Simulation summary

crystal	symmetry	system	method	remark	isotropic ⁷³Ge hyperfine constant [MHz]	⁷³Ge axial hyperfine parameter b (defined by A∥ = a + 2b) [MHz]
zinc-blende SiGe	F-43m	B on Ge's site next to a vacancy of Si, an ordered alloy, charge -1, spin 1, about C3v symmetry, nucleus: Ge with 4 Si at 2.40 to 2.42 Å, 4.09 Å from the atom with the most spin, mean of 6 alike	r²SCAN on HSE06 geometries	the ground state is unsure; the isotropic part lacks core polarization	-5.44	-0.95
Ge	-	complex of a vacancy and a vacancy, at the measured lattice, charge -3, spin 1/2, about C1 symmetry, nucleus: Ge with 3 Ge at 2.49 to 2.52 Å, with the most spin	HSE	probably depends on the cell's size; sensitive to the k-mesh; rough, as it's sensitive to the k-mesh; the isotropic part lacks core polarization	-223	-7.80
rutile GeO2	-	vacant Ge site, charge -1, spin 1/2, about Cs symmetry, nucleus: Ge with 6 O at 1.77 to 1.96 Å, 3.48 Å from the atom with the most spin, mean of 2 alike	HSE	the state is in doubt; the isotropic part lacks core polarization	-0.58	-0.11